Simulation summary

Calculations on monoclinic Na2AsS3 [C2/m] with r²SCAN yield an electron m* (∥ b) of 0.67 m0, an electron effective mass along a direction 13° from [101] of 0.84 m0 and an electron effective mass along a direction 6° from [10−1] of 2.9 m0.
With r2SCAN+U, we obtain for rhombohedral BaCo(PO4)2 [R-3] an in-plane (ab) electron effective mass of 11 m0.
Calculations on tetragonal NaPu(SO4)2 [I-4] with r²SCAN yield an in-plane (ab) electron effective mass of 48 m0 and an electron mass parallel to the c-axis of 27 m0.
With r²SCAN, we obtain for trigonal potassium yttrium sulfate (KY(SO4)2) [P-3] an in-plane (ab) electron effective mass of 2.2 m0 and an electron mass parallel to the c-axis of 9.6 m0.